Computed values

According to DFT-HSE06, HgRb2SiSe4 [I-42m] (constrained to the K2HgSiSe4 lattice) has an avg. NN distance r_NN of 2.614 angstrom and a mean distance between the rubidium site and the 14 closest atoms of 3.655 angstrom.